Tl$_2$GeTe$_5$ (space group P4/mbm); r2SCAN+rVV10; shear modulus: 13 GPa; Young's modulus: 32 GPa
SnTi$_4$O$_{10}$ (space group P$\bar{1}$); r2SCAN, of the electrons alone, at long wavelengths; refractive index: 2.473; birefringence: 0.235
Sc2Ir2Al (space group Immm); r²SCAN; density: 9.41 g/cm³; energy above competing phases: 54 meV/atom; cohesive energy: 6.21 eV/atom; states at Fermi level: 0.40 per eV per atom
NiSi$_3$P$_4$ (space group I$\bar{4}$2m); r²SCAN; surface energy of the lowest termination of (001): 0.563 J/m²